First-principles data

Task: estimate the r²SCAN result for CsIrZnH6 in P312.
Answer: convex hull distance ΔE_hull 0.0 meV per atom, E_coh per atom 2.87 eV per atom, density ρ 5.42 g/cc and SOC-corrected formation energy -0.283 eV per atom